Computed values

crystal; symmetry; system; theory; remark; result
PtPb; P63/mmc; -; r²SCAN+SOC + Boltzmann transport; the same calculation in r2SCAN missed its lab check; "phonon-limited resistivity at 295 K (along a) 17.2 μΩ cm; phonon-limited resistivity at 295 K (along c) 37.1 μΩ cm; phonon-limited resistivity at 295 K (averaged over directions) 20.9 μΩ cm"
La3Al; Pm-3m, no. 221; -; PBEsol + Boltzmann transport with electron-phonon scattering; "the same calculation in r2SCAN missed its lab check; the lattice has imaginary phonons at 295 K in one or more functionals; the mean free path is too short for Boltzmann transport to be reliable; the phonons aren't converged"; "phonon-limited resistivity at 295 K 98.5 μΩ cm; electron mean free path at 295 K, as ρλ over the phonon-limited resistivity 1.11 nm"
NbRh3; Pm-3m, no. 221; -; PBEsol + Boltzmann transport with electron-phonon scattering; the same calculation in r2SCAN missed its lab check; "phonon-limited resistivity at 295 K 8.02 μΩ cm; electron mean free path at 295 K, as ρλ over the phonon-limited resistivity 11.5 nm"
Ru2Al3; I4/mmm, no. 139; -; PBEsol + Boltzmann transport; the same calculation in r2SCAN missed its lab check; "phonon-limited resistivity at 295 K (along a) 6.53 μΩ cm; phonon-limited resistivity at 295 K (along c) 21.9 μΩ cm; phonon-limited resistivity at 295 K (averaged over directions) 8.53 μΩ cm"
ε-Cu3Sn; Pmmn; with the a axis shorter than b; r²SCAN+SOC + Boltzmann transport; the same calculation in r2SCAN missed its lab check; "phonon-limited resistivity at 295 K (along a) 5.48 μΩ cm; phonon-limited resistivity at 295 K (along b) 6.34 μΩ cm; phonon-limited resistivity at 295 K (along c) 7.05 μΩ cm; phonon-limited resistivity at 295 K (averaged over directions) 6.22 μΩ cm"
ZrGa2-type Al2Ti; -; with lattice parameters ordered a < b; PBEsol + Boltzmann transport; the same calculation in r2SCAN missed its lab check; "phonon-limited resistivity at 295 K (along a) 13.5 μΩ cm; phonon-limited resistivity at 295 K (along b) 19.1 μΩ cm; phonon-limited resistivity at 295 K (along c) 23.9 μΩ cm; phonon-limited resistivity at 295 K (averaged over directions) 17.9 μΩ cm"
CrB-type niobium monoboride; -; -; r²SCAN + Boltzmann transport; this method missed its lab check; "phonon-limited resistivity at 295 K (along a) 12.4 μΩ cm; phonon-limited resistivity at 295 K (along b) 8.71 μΩ cm; phonon-limited resistivity at 295 K (along c) 8.17 μΩ cm; phonon-limited resistivity at 295 K (averaged over directions) 9.44 μΩ cm"
B2 ScAg; Pm-3m, no. 221; -; PBEsol + Boltzmann transport with electron-phonon scattering; the same calculation in r2SCAN missed its lab check; "phonon-limited resistivity at 295 K 21.1 μΩ cm; electron mean free path at 295 K, as ρλ over the phonon-limited resistivity 4.77 nm"